Formula & System & Theory & Remark & Photoluminescence linewidth at 0 K for recombination of a valence-band hole with the defect in charge state -1 [eV] \\
\hline
baddeleyite-type HfO2 & interstitial Ir (Ir_i), M_tot = 1 μ_B at q = 0, M_tot = 0 μ_B at q = -1, metastable state at q = -1 & DD-r2SCAN & one charge is never the lowest (negative U); the host also self-traps holes; such values missed their lab check & 0.51 \\